DFT results

r2SCAN+rVV10 predicts that amorphous C38Si24B20N18 at 3.048 g/cm³ (remark: a learned potential made the glass) has an optical dielectric constant of 8.50 and an ε(0) of 14.3. r2SCAN+rVV10 gives amorphous Zr55Ta31Nb7Ti7 oxide (remark: a learned potential made the glass) an optical dielectric constant of 4.66 and an ε(0) of 22.4. r2SCAN+rVV10 gives Si₀.₇₂Ti₀.₁₆Al₀.₁₂O₁.₉₄ glass (remark: a learned potential made the glass) an optical dielectric constant of 2.48 and an ε(0) of 5.31. r2SCAN+rVV10 gives amorphous Ga30Ge14As6Te50 (remark: a learned potential made the glass) an optical dielectric constant of 13.6 and an ε(0) of 20.3. r2SCAN+rVV10 gives amorphous Si81Al13B6 oxide (remark: a learned potential made the glass) an optical dielectric constant of 2.15 and an ε(0) of 3.98. r2SCAN+rVV10 predicts that amorphous B68Na17P15 oxide (remark: a learned potential made the glass) has an optical dielectric constant of 2.25 and an ε(0) of 5.00. r2SCAN+rVV10 gives Hf₀.₄₆Al₀.₃₈Si₀.₁₆O₁.₈₁ glass (remark: a learned potential made the glass) an optical dielectric constant of 3.54 and an ε(0) of 12.7. r2SCAN+rVV10 gives Sn₀.₈Ge₀.₁₄Zn₀.₀₆O₁.₉₄ glass (remark: a learned potential made the glass) an optical dielectric constant of 4.15 and an ε(0) of 14.4. r2SCAN+rVV10 predicts that Zr₀.₅₄Hf₀.₃₈Lu₀.₀₈O₁.₉₆ glass (remark: a learned potential made the glass) has an optical dielectric constant of 4.59 and an ε(0) of 24.2. r2SCAN+rVV10 predicts that Y₀.₄₃Zr₀.₄₃Hf₀.₁₄O₁.₇₈₅ glass (remark: a learned potential made the glass) has an optical dielectric constant of 4.37 and an ε(0) of 21.5. r2SCAN+rVV10 gives SiAlOxNy glass (Si:Al = 91:9, O:N = 27:73) (remark: a learned potential made the glass) an optical dielectric constant of 3.71 and an ε(0) of 7.70. r2SCAN+rVV10 predicts that amorphous Si oxynitride with 52% N (remark: a learned potential made the glass) has an optical dielectric constant of 3.15 and an ε(0) of 6.29. r2SCAN+rVV10 gives Si₀.₅₆Ge₀.₂₅Zn₀.₁₂Ti₀.₀₇O₁.₈₈ glass (remark: a learned potential made the glass) an optical dielectric constant of 2.44 and an ε(0) of 5.60. r2SCAN+rVV10 predicts that amorphous Sn47Ga45Zn8 oxide (remark: a learned potential made the glass) has an optical dielectric constant of 4.01 and an ε(0) of 13.9. r2SCAN+rVV10 gives Sn₀.₄₅Si₀.₂₉Ga₀.₂₆O₁.₈₇ glass (remark: a learned potential made the glass) an optical dielectric constant of 3.34 and an ε(0) of 10.0. r2SCAN+rVV10 gives SiAlOxNy glass (Si:Al = 70:30, O:N = 85:15) (remark: a learned potential made the glass) an optical dielectric constant of 2.60 and an ε(0) of 5.72. r2SCAN+rVV10 gives Ge₂₁Se₃₅Sn₆Te₃₈ glass (remark: a learned potential made the glass) an optical dielectric constant of 10.9 and an ε(0) of 19.6. r2SCAN+rVV10 predicts that Sn₀.₄₅In₀.₃₂Ga₀.₂₃O₁.₇₂ glass (remark: a learned potential made the glass) has an optical dielectric constant of 4.20 and an ε(0) of 16.0. r2SCAN+rVV10 gives SiOxNy glass (O:N = 10:90) (remark: a learned potential made the glass) an optical dielectric constant of 3.99 and an ε(0) of 8.30. r2SCAN+rVV10 gives In₀.₇₅Hf₀.₂₅O₁.₆₂₅ glass (remark: a learned potential made the glass) an optical dielectric constant of 4.40 and an ε(0) of 17.8. r2SCAN+rVV10 gives Ge₃₆In₅Se₅₉ glass (remark: a learned potential made the glass) an optical dielectric constant of 8.24 and an ε(0) of 15.5. r2SCAN+rVV10 predicts that Bi₀.₁₆Nb₀.₁₅Te₀.₆₉O₁.₉₉₅ glass (remark: a learned potential made the glass) has an optical dielectric constant of 4.73 and an ε(0) of 30.1. r2SCAN+rVV10 gives Ge₂₁Se₇₉ glass (remark: a learned potential made the glass) an optical dielectric constant of 6.22 and an ε(0) of 7.70. r2SCAN+rVV10 predicts that amorphous Al60Si40 oxynitride with 27% N (remark: a learned potential made the glass) has an optical dielectric constant of 3.00 and an ε(0) of 7.92.